Computed values

* perovskite KZnF3 (Pm-3m), -1.5% uniaxial strain along [001]: GW (G0W0 from PBE) calculated smallest direct gap 8.984 eV
* MgCd3Zn3Se7 (R3m, No. 160), biaxial ε_∥ = +4.5%, (0001) plane: LAK calculated smallest direct gap 1.575 eV